Calculated properties

| Crystal | Functional | Remark | Result |
|---|---|---|---|
| film of PdSn$_4$ on AlGaSb$_2$(110) | r2SCAN with HSE06 band edges | this method failed its lab check | electron injection barrier 0.48 eV; hole injection barrier 0.36 eV |
| cubic Co$_2$MnGe(111)/orthorhombic YCuS$_2$(001) Schottky contact | r2SCAN+rVV10 with HSE06 band edges | this method failed a lab check: a barrier's change between two metals on one substrate | electron injection barrier 1.44 eV; hole injection barrier 1.21 eV |
| Pd on InGaP2(110) | r2SCAN with HSE06 band edges | this method failed a lab check: a barrier's change between two contacts on one III–V crystal; this method failed a lab check: a barrier's change between two nitrides or other such compounds on Si or Ge | electron injection barrier 0.95 eV; hole injection barrier 0.78 eV |
| film of TiSi$_2$ on Si(001), with segregated Bi | r2SCAN with HSE06 band edges | this method failed its lab check | electron injection barrier 0.36 eV; hole injection barrier 0.76 eV |
| In(101)–LiGaO$_2$(010) interface | r2SCAN+rVV10 with HSE06 band edges | - | electron injection barrier 1.45 eV |
| interface between a-Ta$_{0.9}$Sc$_{0.1}$O$_{2.4}$ and 1L-WS$_2$ | r2SCAN with hybrid band edges | a learned potential made the glass; this method failed its lab check | conduction band step from the semiconductor to the insulator 0.782 eV; valence band step from the insulator to the semiconductor 2.702 eV |
| film of RhPb$_2$ on Cd$_2$SeTe(001) | r2SCAN with HSE06 band edges | this method failed its lab check | electron injection barrier 0.13 eV; hole injection barrier 0.97 eV |
| film of CuAl on AlGaSb$_2$(110) | r2SCAN with HSE06 band edges | this method failed its lab check | electron injection barrier 0.49 eV; hole injection barrier 0.35 eV |